DFT results

Calculations on AgCdInS3 (space group C222, #21) with r²SCAN+rVV10 yield a net magnetic moment μ of 0.00 μ_B/atom.